With PBEsol+DMFT, we obtain for an ultrathin sheet of rhombohedral Pt₃NiO₈ in R3̄m (1 layer) a largest lasting moment of a d shell in the paramagnet of 0.153 μB and a largest instantaneous moment of a d shell of 1.226 μB.

With r2SCAN meta-GGA, we obtain for rhombohedral ordered Cd₀.₈Zn₀.₂Se₀.₄Te₀.₆(112̄0) surface in R3m (8.8 Å film) an electron affinity of 3.9 eV.

Calculations on cubic Zn₅Pb₃Si₄ in P4̄3m with WC yield a density of states within about 0.4 eV of the Fermi level of 0.361 states/eV per atom.

With r²SCAN+rVV10, we obtain for a Pt_Rh center (site 2 of 2) in triclinic RhSi₃As₂ in P1 (1 in 6) (remark: doubtful: it includes the strain energy of another functional's geometry) a substitution energy of 0.3 eV.

With HSE06 hybrid DFT, we obtain for tetragonal NiBi₂O₆(001) surface in P4₂/mnm (19.5 Å film) a density of states within about 0.2 eV of the Fermi level of 0.083 states/eV per atom and a spin polarisation near the Fermi level of 87.53 %.

Calculations on an As_Te center in rhombohedral Na₃TeF in R3̄m (1 in 7) with r2SCAN meta-GGA yield a net spin moment of the cell of 1 μB and a largest spin moment on one atom of 0.313 μB.

Calculations on tetragonal ordered GaAs₀.₄Sb₀.₆ in I4̄m2 with HSEsol yield a calculated smallest direct gap of 0.638 eV.

With r2SCAN meta-GGA, we obtain for a (101) surface slab of TaAu (about 12 Å thick ({111} on the underlying cubic axes), with Zr for the outermost Ta) a work function of 4.2 eV.

With DFT-LDA, we obtain for the (11-20) surface of SrPdP in P-6m2 (10.2 Å film) a work function of 3.8 eV.

Calculations on monoclinic SrGeN₂ in P2₁/c with PET-MAD-S 1.6 (machine-learned potential) (remark: without LO-TO splitting) yield a top optical phonon of 852 cm⁻¹.

With TASK, we obtain for the (010) surface of AgHgSI in P212121 (3.8 Å film) an ionization potential of 5.8 eV.

Calculations on a Co_Si center in CaF2-type NiSi₂ (1 in 32) with DFT (PBEsol) (remark: doubtful) yield a substitution energy of -0.6 eV.

Calculations on a Ru_Zr center in orthorhombic CaZrO₃ (1 in 8) with r²SCAN+D3(BJ)-ATM (remark: doubtful: it includes the strain energy of another functional's geometry) yield a substitution energy of 8.0 eV.

Calculations on monoclinic Au₂Ag₈Zn(110) surface in C2/m (7.8 Å film) with DFT-LDA (remark: doubtful) yield a density of states within about 0.2 eV of the Fermi level of 0.271 states/eV per atom.

Calculations on monoclinic Au₂Ag₇Ga₂(010) surface in C2/m (8.0 Å film) with HISS yield a work function of 4.3 eV.

With r2SCAN meta-GGA, we obtain for a Rh_Ti center in hexagonal Ti₃Se₄ in P6₃/m (1 in 12) a density of states within about 0.4 eV of the Fermi level of 0.671 states/eV per atom.